Computed values

[DFT-LDA] ferrite (iron), Fmmm input geometry (remark: doubtful: it includes the strain energy of another functional's geometry): energy relative to the hcp structure = 129.2 meV/atom
[EAM (force field)] Mg [Im-3m]: energy relative to the hcp structure = 17.62 meV/atom
[RPBE] β-titanium (remark: doubtful: it includes the strain energy of another functional's geometry): energy relative to the hcp structure = 119.5 meV/atom
[AM05] Be [Im-3m] (remark: doubtful: it includes the strain energy of another functional's geometry): energy relative to the hcp structure = 94.76 meV/atom
[PET-OMat-S (machine-learned potential)] face-centered cubic zirconium: energy relative to the hcp structure = 33.37 meV/atom
[SevenNet-l3i5 (machine-learned potential)] Pd (palladium) [I4/mmm]: energy relative to the hcp structure = 44.20 meV/atom
[GFN1-xTB (tight binding)] hcp copper, starting from the P-3m1 structure: energy relative to the hcp structure = 0.010 meV/atom
[r²SCAN+D3(BJ)] Cd [Fm-3m] (remark: doubtful: it includes the strain energy of another functional's geometry): energy relative to the hcp structure = 28.63 meV/atom